Computed values

splitting of surface-bound HI into hydrogen and iodine adatoms on the (110) face of molybdenum already carrying 4.5 N(CH3)2 per square nanometer, 1.12 nm² of surface per periodic cell by harmonic transition-state theory on r2SCAN+rVV10//rev-vdW-DF2 (remark: the same calculation in rev-vdW-DF2 missed its lab check on clean surfaces' barriers; the layer rearranges into a higher form than its reference, and a lower one may exist; the saddle is mainly another motion than the bond's breaking) -> log10 of the forward rate constant in s⁻¹ (200 °C) 10.0, log10 of the forward rate constant in s⁻¹ (300 °C) 10.5, log10 of the forward rate constant in s⁻¹ (400 °C) 10.9, log10 of the backward rate constant in s⁻¹ (300 °C, per site at unit coverages) -11.4
wurtzite AlN [P63mc], C on N's site next to a vacancy of Al, net spin 0 μB at charge -2 and 1 μB at charge -3, in a metastable form at charge -2 by HISS (remark: the pair isn't bound at some charges; such values missed their lab check) -> emission width at 0 K (electron capture at charge -2) 0.53 eV, emission width at 0 K (hole capture at charge -3) 0.51 eV
InGaZnO4 [P2/m, monoclinic], Zn(Ga)-Sn(Ga), Ga and Zn ordered in rows, charge +1, spin 1/2, about C1 symmetry, nucleus: O with 1 Zn at 1.97 Å and 3 In at 2.17 to 2.19 Å, 2.87 Å from the atom with the most spin by HSE -> isotropic ¹⁷O hyperfine coupling a -5.10 MHz, axial ¹⁷O hyperfine coupling b (A∥ = a + 2b) -7.65 MHz, quadrupole coupling eQVzz/h of ¹⁷O -0.59 MHz, field-gradient asymmetry η 0.31, net spin on the atom (in its Voronoi cell) 0.042 electrons, net s spin on the atom (in its PAW sphere) 0.001 electrons
a-Ga2O3, O atom (bonded to 3 Ga; 3.12 Å from the defect) at interstitial H (charge +1; as a hydroxyl; nearest metals Ga at 2.3 Å, Ga at 2.3 Å, Ga at 2.5 Å, Ga at 2.5 Å and Ga at 3.1 Å) by LAK on r2SCAN geometries (remark: such values missed their lab check; a learned potential made the glass) -> quadrupole coupling C_Q of ¹⁷O 3.93 MHz